{"compound": "monoclinic tin(IV) sulfide", "space_group": "P2₁/c, #14", "method": "HSE06+D3", "ρ [g/cc]": 3.447, "mean nearest-neighbour (NN) spacing [angstrom]": 2.399, "cell parameter a [angstrom]": 6.343, "b-axis lattice constant [angstrom]": 8.828, "c lattice constant [angstrom]": 6.398, "lattice parameter β (conventional cell) [deg]": 100.5, "experiment": "SnS2 (P-3m1): density 4.6 g/cm³"}
{"compound": "orthorhombic ordered Ta₀.₅Nb₀.₅B₂", "space_group": "Cmmm, #65", "method": "r²SCAN+SOC", "heat of formation [eV/atom]": -0.72}
{"compound": "monoclinic V₂HfTe₄", "space_group": "Cm, #8", "method": "r²SCAN", "heat of formation [eV/atom]": -0.77}
{"compound": "hexagonal AcCsS₂", "space_group": "P6₃/mmc, #194", "method": "SevenNet-l3i5 (machine-learned potential)", "heat of formation [eV/atom]": -1.88}